Calculated properties

r2SCAN meta-GGA run on cubic intermetallic Mn2RuRh (Fm-3m) finished: net moment = 0.00 μB per atom